[HSE06] Cu2Zn0.25Mn0.75SiS4 (Pmn21), random mixed crystal: calculated bandgap energy = 2.8 eV
[r2SCAN] copper cobalt tin sulphide (I-42m), (001) face, a half layer of Cu termination above 2 S: surface energy per unit area = 0.5 J m-2
[HSE06] Mg30CdZnO32 (P4/mmm), (100) surface, ending in Mg8O8 over Mg8O8 and Mg8O8, from the bulk band edges: E_vac − E_VBM = 5.5 eV
[r2SCAN] CuInGeS4 (I-4), neutral Cu vacancy, Cu-rich: energy of formation with atoms fixed at their unrelaxed positions = 1.42 eV
[r²SCAN with HSE06 band edges] MgSnP2 (I-42d), tin vacancy, in the growth regime where the defect forms most readily (remark: further charges may be stable): ΔH_f (E_F = E_VBM + E_g/2) = 2.20 eV
[r2SCAN] In3AlN4 (Cm), (010) face, In3AlN4 termination above In3AlN4: calculated band gap energy at the crystal face = 0.73 eV
[r²SCAN with HSE06 band edges] Ca3BN3 (P4/mmm), interstitial nitrogen: number of unpaired electrons (q = 0) = 1, number of unpaired electrons (q = -1) = 0.00, number of unpaired electrons (q = -2) = 1, number of unpaired electrons (q = -3) = 0.00
[HSE06] Zn2BeO3 (Imm2), interstitial Be (remark: further charges may be stable): (2+/+) charge transition level above the VBM = 3.35 eV, (2+/+) charge transition level below the CBM = 0.22 eV, (+/0) charge transition level above the VBM = 3.52 eV, (+/0) charge transition level below the CBM = 0.06 eV